Computed values

1. ScLaBiFeO6 (R3): mBJ net magnetic moment 0.50 μB/atom
2. ZrCoF₆ (Fm-3m), constrained to the CrZrF₆ lattice: RPBE net magnetic moment 0.38 μB/atom
3. CrAs (Pnma), -1.6% equibiaxial strain in (100): DFT (PBE) net magnetic moment 1.19 μB/atom; vs measured: CrAs (zincblende, F-43m): saturation moment per atom = 1.5 μB (film, 300 K, epitaxial on GaAs(001), field in plane, SQUID magnetometry)
4. FePd3 (P4/mmm), on the lattice of FeCo3: revPBE net magnetic moment 0.75 μB/atom; vs measured: unstrained FePd3 (Cu3Au type, Pm-3m): saturation moment per atom = 1.09 μB (0 K, ordered state)
5. CoCdO₂ (Pbam): r2SCAN meta-GGA net magnetic moment 0.00 μB/atom
6. NiCo₂Mn (Pmm2): DFT (PBEsol) net magnetic moment 1.38 μB/atom
7. Pb2CoZnS4 (P4/mmm), at 2 GPa: WC net magnetic moment 0.21 μB/atom
8. MnFeCoNi (P4mm): DFT (PBE) net magnetic moment 0.94 μB/atom; vs measured: MnFeCoNi (fcc, Fm-3m): saturation moment per atom = 0.19 μB (as-cast, not at 0 K)